* LaRuSb2 in P4/nmm: r2SCAN+rVV10 mean Bader charge (La) 1.53 e, mean Bader charge (Ru) -0.63 e, mean Bader charge (Sb) -0.45 e